Formula	Symmetry	System	Method	Remark	Result
wurtzite GaN with Sr on 8.33% of the cation sites and Ti on 8.33% of the cation sites	-	stress-free, one quasi-random Ga40Sr4Ti4N48 cell	DFT (LDA)	the same calculation in r2SCAN+rVV10 missed its lab check	ε∞ perpendicular to c 6.33; ε∞,∥ 6.61
H-loss channel forming SiH2F⁻ in DEA to gaseous SiH3F	-	-	CCSD(T)//ωB97X-D3(BJ)	not checked against measurements	thermochemical threshold at 0 K 2.55 eV
InGaZnO4 in a low-density amorphous state at 5.53 g/cm³	-	In atom (bonded to 4 O and 1 H; to 5 O without the defect; 2.13 Å from the defect) at an O vacancy holding two H (charge +2; as one H on metal and a hydroxyl; the missing O was bonded to 2 In and 2 Zn; nearest metals In at 1.9 Å, In at 2.1 Å, Zn at 2.4 Å, Zn at 3.1 Å and Ga at 3.6 Å)	DFT-r2SCAN	not checked against measurements; a learned potential made the glass; without the cell's charged background, about 0.2 eV higher per unit of positive charge; with the core hole its sign may differ	In 1s BE shift (initial state only) vs. mean In BE of the defect-free film 1.03 eV; initial-state In 1s core-level binding energy shift relative to the same atom in the defect-free structure 0.68 eV
(31-41) twin boundary in WC-type WC	-	-	LAK + Landauer transport	the same calculation in r2SCAN missed its lab check on pure metals' clean boundaries	ASR (area-specific resistance) 8.94 fΩ m²; mean electron reflectivity 64.7 %; specific Landauer conductance (per unit area) 0.07235 ×10¹⁵ S/m²
one Na atom on free-standing monolayer 1H-WS2 with a vacancy of one W and all its six S neighbours	-	where it lands	r²SCAN+rVV10	-	atoms-in-molecules (AIM) charge on Na 0.86 e; Hirshfeld spin population of Na, N↑ − N↓ 0.01 μB; total spin moment of the cell 1 μB; nearest-neighbour Na–S distance 3.16 Å; nearest-neighbour Na–W distance 3.54 Å
gas-phase ligand exchange MoH2Cp2 + BCl3 → MoHCp2Cl + BHCl2	-	-	r²SCAN-D4//ωB97X-D3(BJ)	not checked against measurements	enthalpy of reaction at 298 K 14.1 kJ/mol
O-atom loss on electron ionization of gaseous SnOCl2 (products: SnCl2⁺ + O + 2 e⁻)	-	-	B2GP-PLYP-D3(BJ)//ωB97X-D3(BJ)	not checked against measurements	thermochemical threshold at 0 K 12.23 eV
CH3C(C)CH(ads) → CH3C(C)C(ads) + H(ads) on the Ni(111) surface	-	-	harmonic transition-state theory on r²SCAN+rVV10//rev-vdW-DF2	the same calculation in rev-vdW-DF2 missed its lab check on barriers	log10 of the forward rate constant in s⁻¹ at 200 °C 5.9; log10 of the forward rate constant in s⁻¹ at 300 °C 7.1; log10 of the forward rate constant in s⁻¹ at 400 °C 8.1; log10(k_rev/s⁻¹) at 300 °C, per site at unit coverages 7.4
a parallel bilayer of ZrSe2 in AbC AbC stacking	-	sites lettered from the bottom, anions in capitals	DFT (LDA)	not checked against measurements; rough, as the gap is nearly or fully closed	vertical distance between the nearest atomic planes of adjacent layers 2.800 Å; interlayer shear frequency ωS in the rigid-layer model 20.5 cm⁻¹; rigid-layer breathing mode frequency 39.1 cm⁻¹
H-loss channel forming SnCl2⁻ in DEA to gaseous SnHCl2	-	-	r²SCAN-D4//ωB97X-D3(BJ)	not checked against measurements	thermochemical threshold at 0 K -0.53 eV
gaseous La(SH)2	-	name: bis(sulfanyl)lanthanum	CCSD(T)//ωB97X-D3(BJ)	not checked against measurements	vertical ionization energy 5.79 eV; ionization energy (adiabatic) 5.63 eV; EA (vertical) 1.32 eV
gas-phase reaction AlCl2(NHtBu) → AlCl2(NH2) + Me2C=CH2	-	-	PBE0-D3(BJ)	-	absolute wavenumber of the transition state's imaginary normal mode 1706 cm⁻¹; C···H separation in the TS structure for the bond undergoing scission 1.270 Å; N···C separation in the TS structure for the bond undergoing scission 2.251 Å; RTS(N-H) for bond formation 1.501 Å
diamond-cubic germanium	Fd-3m	point defect Mo_{Ge}	DFT-r2SCAN	-	closest molybdenum–germanium distance, charge state 0 2.49 Å; off-centre displacement of the Mo atom at charge 0 0.14 Å
shorted metal-ferroelectric-metal structure of Pca2_1 Hf0.5Zr0.5O2(001) with Mo(110) as top and bottom electrodes	-	8 cation planes thick, ordered alloy, bcc Mo strained to fit the film, abrupt single-domain model, polarization counted from cubic fluorite, with 1/2 O added and 1/2 H added for each outermost cation at its top interface, at the top electrode	TASK on r²SCAN+rVV10 geometries	the same calculation in r2SCAN+rVV10 missed its lab check; includes any change in the interface's bonding	change in the interfacial barrier EC − EF on ferroelectric switching (P away from minus toward the electrode) 0.40 eV
free-standing (001) slab of polar orthorhombic (Pca21) HfO2 with 6 cation layers	-	2 HCl added per 26 Å² cell on each of the two surfaces, polar c axis, (+) and (−) faces those of the as-cut slab	r²SCAN+rVV10	not checked against measurements; the film left that phase as it relaxed, and what it became depends on the search	layer-averaged bond length for cation layer 1 (layer 1 at the positive polar face) 2.203 Å; layer-averaged bond length for cation layer 2 (layer 1 at the positive polar face) 2.112 Å; layer-averaged bond length for cation layer 3 (layer 1 at the positive polar face) 2.111 Å; layer-averaged bond length for cation layer 4 (layer 1 at the positive polar face) 2.111 Å; layer-averaged bond length for cation layer 5 (layer 1 at the positive polar face) 2.112 Å; layer-averaged bond length for cation layer 6 (layer 1 at the positive polar face) 2.203 Å
HfF4(100) with one added HfF4 unit	-	ligand transfer F* + HCl → Cl* + HF, which hands Cl to the added Hf atom (originally bonded to 6 F), 1.52 nm² cell	transition-state theory on rev-vdW-DF2//r²SCAN+rVV10	r2SCAN+rVV10 missed its lab check on barriers; the products lie above the transition state	base-10 logarithm of the forward rate per unoccupied site in s⁻¹, from the gas at 1 Torr, 150 °C 3.0; base-10 logarithm of the forward rate per unoccupied site in s⁻¹, from the gas at 1 Torr, 250 °C 2.8; base-10 logarithm of the forward rate per unoccupied site in s⁻¹, from the gas at 1 Torr, 350 °C 2.7; log10 of the rate constant (s⁻¹) from the adsorbed state at 150 °C 8.4; log10 of the rate constant (s⁻¹) from the adsorbed state at 250 °C 9.3; log10 of the rate constant (s⁻¹) from the adsorbed state at 350 °C 9.9